crystal, system, theory, remark, atom-to-atom standard deviation σ of the N 1s chemical shift (initial state) [eV]
SiO2/GaN structure with polar interfaces, mean line of the regular N atoms inside the GaN in a stack, PBEsol on HSE06 geometries, one small model of the interface, 0.08
TaN(001)–amorphous HfO2–TaN(001) junction, mean line of the regular N atoms inside the electrode in a stack, PBEsol on r2SCAN geometries, one small model of the interface, 0.24